| formula | space group | theory | plasma frequency [eV] | Fermi velocity vF (rms) [×10⁵ m/s] | resistivity–mean free path product (ρλ) [×10⁻¹⁶ Ω m²] | minimum plasma energy ħω_p [eV] | maximum plasma energy ħω_p [eV] | resistivity scaling figure of merit ρλ for the best axis [×10⁻¹⁶ Ω m²] |
|---|---|---|---|---|---|---|---|---|
| Mg2Ag2Au | C2/m | DFT-r2SCAN | 7.40 | 12.0 | 11.1 | 6.93 | 7.94 | 10.2 |